Simulation summary

Ga$_{2}$Au$_{2}$PdNiPt$_{2}$ (P4mm) | PET-OMat-S (machine-learned potential) | ΔH$_{mix}$ relative to PtPdAuGa (P4mm) and PtNiAuGa (P4mm) 16.53 meV/atom